Simulation summary

| compound | system | theory | remark | result |
|---|---|---|---|---|
| RuCpEt(CO)2 adsorbed on dried amorphous SiO2, with strained, exposed Si and 1.4 free OH per nm² | coverage 0.69 × 10¹⁴ cm⁻², molecular state | HSE06-D3//r2SCAN+rVV10 | the same calculation in r2SCAN+rVV10 missed its lab check; one small patch, and a learned potential made the glass; the surface is metastable, as it has a lower form | Ead (negative values indicate attraction to the surface) -0.96 eV |
| MeOH adsorbed on Mo(110), with half a layer of O in threefold hollows (2×1) | coverage 0.89 × 10¹⁴ cm⁻², molecular state | r2SCAN+rVV10 | not checked against measurements | Ead (negative values indicate attraction to the surface) -1.02 eV |
| SiH3Cl adsorbed on bare α-Al2O3(0001) | coverage 0.73 per nm², intact | RPBE-D3//r2SCAN+rVV10 | not checked against measurements; partly dissociated, with a bond stretched by over 18%; at best metastable, as a reacted form is lower in r2SCAN+rVV10; a bond of the surface opens | Ead (negative values indicate attraction to the surface) -1.46 eV |
| SiI2 adsorbate on a Si/Ti-terminated (131) slab of C54-type TiSi2 (bulk axes a < b < c) | - | rev-vdW-DF2 | this method missed its lab check; some starts fell apart, so it may be short-lived | adsorption energy, with more negative values meaning stronger binding -3.09 eV; formation energy (gas-phase references: HI, SiH4, H2) -3.18 eV |
| octafluorocyclobutane adsorbed on Si(100)-(2×1), with one Cl on each dimer atom | coverage 0.85 × 10¹⁴ cm⁻², molecular state | ωB97M-V//r2SCAN+rVV10 | not checked against measurements | Ead (negative values indicate attraction to the surface) -0.25 eV |
| CF2 adsorbed on hydroxylated rutile SnO2(110), with 4.7 terminal OH and 4.7 bridging OH per nm² | coverage 0.78 × 10¹⁴ cm⁻², molecular state | rev-vdW-DF2//r2SCAN+rVV10 | not checked against measurements; depends on the slab's thickness; at best metastable, as a reacted form is lower in r2SCAN+rVV10; a bond of the surface opens | Ead (negative values indicate attraction to the surface) -1.48 eV |
| HCl adsorbed on bare tetragonal SrTiO3(001), TiO2-ended | coverage 0.83 per nm², intact | HSE06-D3//r2SCAN+rVV10 | not checked against measurements; the real surface's reconstruction is left out; at best metastable, as a reacted form is lower in r2SCAN+rVV10 | Ead (negative values indicate attraction to the surface) -0.24 eV |
| CH3 on the bare ruthenium (0001) surface | coverage 0.99 × 10¹⁴ cm⁻², molecular state | rev-vdW-DF2 | the same calculation in r2SCAN+rVV10 missed its lab check | Ead (negative values indicate attraction to the surface) -2.48 eV |
| HfCp(NMe2)3 adsorbed on hydroxylated monoclinic ZrO2(-111), with 4.5 bridging OH per nm² | coverage 0.75 × 10¹⁴ cm⁻², molecular state | RPBE-D3//r2SCAN+rVV10 | not checked against measurements; at best metastable, as a reacted form is lower in r2SCAN+rVV10 | Ead (negative values indicate attraction to the surface) -1.07 eV |
| H2O on bare beta-Si3N4(0001) | coverage 0.67 × 10¹⁴ cm⁻², molecular state | RPA@PBEsol//r2SCAN+rVV10 | not checked against measurements; the search probably missed a loosely bound state; the surface is metastable, as it has a lower form; at best metastable, as a reacted form is lower in r2SCAN+rVV10 | Ead (negative values indicate attraction to the surface) 1.38 eV |
| O2 adsorption on chlorinated monoclinic HfO2(-111) bearing 2.3 μ1-Cl and 6.9 μ2-Cl per nm² | coverage 0.76 × 10¹⁴ cm⁻², molecular state | ωB97M-V//r2SCAN+rVV10 | not checked against measurements | Ead (negative values indicate attraction to the surface) -0.13 eV |